Calculated properties

We ran r2SCAN+rVV10 on a surface Ru atom (bonded to 6 Al and 4 Ru, and to Br of the adsorbate; 0.1 Å above the adsorbate-free surface's top heavy atom; one of 4 alike) beside reacted Br2 (split into 2 × Br (on Ru)) on RuAl(110) (clean surface) (θ = 1.00 nm⁻²) (remark: other products may be lower) and found that its length of the shortest ruthenium–aluminum bond is 2.57 Å, its Ru-Al bond length (max) is 2.66 Å, its length of the shortest ruthenium–ruthenium bond is 2.95 Å, its length of the longest ruthenium–ruthenium bond is 3.05 Å and its distance from surface Ru to the bonded Br atom of the adsorbate is 2.55 Å.